Computed values

Within r2SCAN, MoPt2Si3 (molybdenum platinum silicide) (Pmc2_1) is found to have a square root of the Fermi-surface average of v_F² of 6.47 10⁵ m/s.